Calculated properties

Ag<sub>4</sub>MgCdGe<sub>2</sub>Te<sub>8</sub> (P-4) by r²SCAN -> mass per unit volume 5.60 g/cm^3, E<sub>hull</sub> (compound itself excluded from the hull) 2 meV atom⁻¹, cohesive energy E<sub>c</sub> 2.78 eV per atom
NaBaBi (P-62m) by r²SCAN+rVV10 -> mass per unit volume 5.61 g/cm^3, E<sub>hull</sub> (compound itself excluded from the hull) -80 meV atom⁻¹, cohesive energy E<sub>c</sub> 2.94 eV per atom
Li<sub>5</sub>Ag<sub>3</sub>Mg<sub>4</sub>Ge<sub>4</sub>Te<sub>16</sub> (P-4) by r²SCAN -> mass per unit volume 4.54 g/cm^3, E<sub>hull</sub> (compound itself excluded from the hull) 7 meV atom⁻¹, cohesive energy E<sub>c</sub> 2.93 eV per atom
TiZnCu2Te4 (P31) by r²SCAN -> mass per unit volume 5.71 g/cm^3, E<sub>hull</sub> (compound itself excluded from the hull) -2 meV atom⁻¹, cohesive energy E<sub>c</sub> 3.39 eV per atom
Y<sub>6</sub>TaO<sub>12</sub> (R-3) by r²SCAN -> mass per unit volume 5.85 g/cm^3, E<sub>hull</sub> (compound itself excluded from the hull) 25 meV atom⁻¹, cohesive energy E<sub>c</sub> 7.17 eV per atom, DOS at E<sub>F</sub> 0.45 per eV per atom
SnNb2Te4 (P21/c) by r²SCAN+rVV10 -> mass per unit volume 6.91 g/cm^3, E<sub>hull</sub> (compound itself excluded from the hull) -40 meV atom⁻¹, cohesive energy E<sub>c</sub> 4.38 eV per atom
Mo<sub>11</sub>Si<sub>5</sub> (I422) by r²SCAN -> mass per unit volume 8.46 g/cm^3, cohesive energy E<sub>c</sub> 5.54 eV per atom, DOS at E<sub>F</sub> 0.673 per eV per atom
BaNi2F6 (Pnma) by r²SCAN+U -> mass per unit volume 4.89 g/cm^3, E<sub>hull</sub> (compound itself excluded from the hull) 32 meV atom⁻¹
Li<sub>4</sub>FeH<sub>6</sub> (R-3c) by r²SCAN+rVV10 -> mass per unit volume 1.79 g/cm^3, E<sub>hull</sub> (compound itself excluded from the hull) -55 meV atom⁻¹, cohesive energy E<sub>c</sub> 2.72 eV per atom
Ta<sub>2</sub>Pt<sub>2</sub>InGa (P-4m2) by r²SCAN -> mass per unit volume 13.55 g/cm^3, E<sub>hull</sub> (compound itself excluded from the hull) 48 meV atom⁻¹, cohesive energy E<sub>c</sub> 6.00 eV per atom
YbTe (P6<sub>3</sub>/mmc) by r²SCAN -> mass per unit volume 7.91 g/cm^3, E<sub>hull</sub> (compound itself excluded from the hull) 49 meV atom⁻¹, cohesive energy E<sub>c</sub> 3.92 eV per atom
SiP (P-3m1) by r²SCAN -> mass per unit volume 2.26 g/cm^3, E<sub>hull</sub> (compound itself excluded from the hull) 8 meV atom⁻¹, cohesive energy E<sub>c</sub> 4.21 eV per atom; vs lab value: SiP (Cmc21): density = 2.4 g/cm³ (powder)
L12 Ni<sub>3</sub>Pt (Pm-3m) by r²SCAN -> mass per unit volume 12.96 g/cm^3, E<sub>hull</sub> (compound itself excluded from the hull) -10 meV atom⁻¹, cohesive energy E<sub>c</sub> 5.00 eV per atom, DOS at E<sub>F</sub> 1.29 per eV per atom
Tl<sub>2</sub>Pd<sub>2</sub>O<sub>5</sub> (P4<sub>2</sub>/mmc) by r²SCAN -> mass per unit volume 9.11 g/cm^3, E<sub>hull</sub> (compound itself excluded from the hull) 110 meV atom⁻¹, cohesive energy E<sub>c</sub> 3.57 eV per atom, DOS at E<sub>F</sub> 0.24 per eV per atom
BaCuScTe3 (Cmcm) by r²SCAN -> mass per unit volume 5.88 g/cm^3, E<sub>hull</sub> (compound itself excluded from the hull) -23 meV atom⁻¹, cohesive energy E<sub>c</sub> 4.15 eV per atom
ZnAl (I41md) by r²SCAN -> mass per unit volume 4.71 g/cm^3, E<sub>hull</sub> (compound itself excluded from the hull) 78 meV atom⁻¹, cohesive energy E<sub>c</sub> 2.45 eV per atom, DOS at E<sub>F</sub> 0.27 per eV per atom
K<sub>3</sub>PtAu<sub>3</sub> (Cmcm) by r²SCAN+rVV10 -> mass per unit volume 7.90 g/cm^3, E<sub>hull</sub> (compound itself excluded from the hull) 76 meV atom⁻¹, cohesive energy E<sub>c</sub> 3.09 eV per atom, DOS at E<sub>F</sub> 0.21 per eV per atom
BeCdZn<sub>2</sub>P<sub>4</sub> (P2<sub>1</sub>) by r²SCAN -> mass per unit volume 4.53 g/cm^3, E<sub>hull</sub> (compound itself excluded from the hull) 134 meV atom⁻¹, cohesive energy E<sub>c</sub> 2.83 eV per atom
Ba<sub>2</sub>LaGaTe<sub>3</sub>Se<sub>2</sub> (Ima2) by r²SCAN -> mass per unit volume 5.71 g/cm^3, E<sub>hull</sub> (compound itself excluded from the hull) 92 meV atom⁻¹, cohesive energy E<sub>c</sub> 4.20 eV per atom
Cu<sub>2</sub>SnS<sub>4</sub> (R-3m) by r²SCAN -> mass per unit volume 4.59 g/cm^3, E<sub>hull</sub> (compound itself excluded from the hull) 35 meV atom⁻¹, cohesive energy E<sub>c</sub> 3.63 eV per atom, DOS at E<sub>F</sub> 0.26 per eV per atom
Mg<sub>5</sub>Te<sub>4</sub>Se (P3m1) by r²SCAN+rVV10 -> mass per unit volume 3.71 g/cm^3, E<sub>hull</sub> (compound itself excluded from the hull) 19 meV atom⁻¹, cohesive energy E<sub>c</sub> 3.28 eV per atom
Ag<sub>8</sub>SF<sub>6</sub> (R-3) by r²SCAN -> mass per unit volume 7.02 g/cm^3, E<sub>hull</sub> (compound itself excluded from the hull) 11 meV atom⁻¹, cohesive energy E<sub>c</sub> 3.05 eV per atom
WB (P-6m2) by r²SCAN -> mass per unit volume 14.16 g/cm^3, E<sub>hull</sub> (compound itself excluded from the hull) 505 meV atom⁻¹, cohesive energy E<sub>c</sub> 6.95 eV per atom, DOS at E<sub>F</sub> 0.83 per eV per atom; vs lab value: WB (tetragonal, I41/amd): cohesive energy = 7.73 eV per atom (atomization energy from thermochemical data at 298 K); WB (α, tetragonal, I41/amd): density = 16 g/cm³ (theoretical density)
MgWMo<sub>2</sub>N<sub>6</sub> (R3m) by r²SCAN -> mass per unit volume 8.42 g/cm^3, E<sub>hull</sub> (compound itself excluded from the hull) 34 meV atom⁻¹, cohesive energy E<sub>c</sub> 5.63 eV per atom